Calculated properties

cubic ZrO2 (Fm-3m) / AM05 (remark: doubtful: it includes the strain energy of another functional's geometry) / energy relative to the P21/c structure 56.18 meV/atom